Calculated properties

| Formula | Method | Remark | log10(k_des/s⁻¹) at 200 °C | log10(k_des/s⁻¹) at 300 °C | log10(k_des/s⁻¹) at 400 °C |
|---|---|---|---|---|---|
| CH3C(CH2)CH3 adsorbed on the Mo (111) facet | detailed balance with unit sticking on r2SCAN+rVV10//rev-vdW-DF2 | the same calculation in rev-vdW-DF2 missed its lab check on binding energies | -0.1 | 3.0 | 5.1 |